When Hf2PtPd (Cmmm) is calculated with vdW-DF-cx (remark: doubtful: it includes the strain energy of another functional's geometry), the formation energy is -0.82 eV/atom.

We ran LDA on MgScNO (P4/mmm) (at 2.5 GPa) and found that its volume is 10.0 Å³/atom.

When tetragonal ordered Cd0.5Zn0.5PbAs2 (I-4, tetragonal) (constrained to the CdZnPb2Sb4 lattice) is calculated with r2SCAN, the calculated band gap is 0.00 eV.

When RbGaAsH (P3m1) is calculated with GW (G0W0@HSE06), the calculated smallest direct gap is 2.246 eV.

We ran optB88-vdW on Ru2Ge3 (P-4c2) (-1.5% biaxial strain in the (001) plane) and found that its calculated band gap is 0.46 eV. In the lab, unstrained Ru2Ge3 (tetragonal (high-temperature), P-4c2) shows a band gap of 0.34 eV (high-temperature phase, from resistivity, resistivity vs temperature).

When rhombohedral Al5As4In2P3 (R3m, rhombohedral) is calculated with optB88-vdW (remark: doubtful), the mean electron effective mass is 0.11 m_e.

When monoclinic Au5Pt (C2/m, monoclinic) is calculated with PBEsol (remark: without LO-TO splitting), the highest zone-center phonon frequency is 164 cm-1.

When cubic Cl6Cs2Si (Fm-3m, cubic) is calculated with MACE-MPA-0 (machine-learned potential), the bulk modulus is 8 GPa.